Calculated properties

Formula, Case, Theory, Remark, "Energy of the transition state less that on the clean surface, both relative to the gas [eV]"
the reaction Rh(Me-amd)(CO)2* → Rh(CH3NC(CH3)NCH2)(CO)2* + H* on Rh(111) precovered with 5.1 C2H5 per nm², "1.57 nm² cell, Me-amd: N,N'-dimethylacetamidinate", rev-vdW-DF2, this method missed its lab check on clean surfaces' barriers, 2.33
reaction (CH3)2NNH2* → N(CH3)2* + NH2* on Ru(0001) precovered with 1.3 hfac per nm², "1.59 nm² cell, hfac: hexafluoroacetylacetonate", optB88-vdW//rev-vdW-DF2, the same calculation in rev-vdW-DF2 missed its lab check on clean surfaces' barriers; the clean surface's cell may differ in width, -0.54